Computed values

Formula; Space group; System; experiment; Theory; Remark; Energy of formation [eV/atom]
Ru2NiSn3; Cmmm; -; -; GGA-PBEsol; -; -0.15
VWZr2C4; R-3m; -; -; MACE-MPA-0 (machine-learned potential); -; -0.52
monoclinic ordered Mg₀.₂Cd₀.₄Hg₀.₄Te; Cm, No. 8; -; -; r²SCAN; -; -0.51
tetragonal TaWCo₆; I4mm, No. 107; -; -; DFT-LDA; doubtful: it includes the strain energy of another functional's geometry; -0.22
NaCl-type HgS; -; -; HgS (α (cinnabar), P3121): formation enthalpy = -58.2 kJ/mol (298 K); GGA-PBEsol; -; -0.05
rhombohedral CaPS₃; R3̄, No. 148; -; -; PET-OMat-S+D3(BJ) (machine-learned potential); -; -1.15
NaSn2Te3; Immm; -; -; PET-OMat-S (machine-learned potential); -; -0.44
monoclinic MoReS₄; P2₁/m, No. 11; -; -; r2SCAN+D3(BJ); -; -0.74
orthorhombic Al₅P₂Bi₃; Imm2, No. 44; -; -; r²SCAN; -; -0.22
tetragonal K₂ZnSnSe₄; I4̄2m, No. 121; -; -; SevenNet-0 (machine-learned potential); -; -0.86
triclinic C₂₂H₁₂Te₄; P1̄, No. 2; -; -; rev-vdW-DF2; doubtful: it includes the strain energy of another functional's geometry; 0.18
monoclinic Hg₃STe₂; C2, No. 5; C2 site ordering, fraction of unlike pairs = 48%; -; r²SCAN; -; -0.16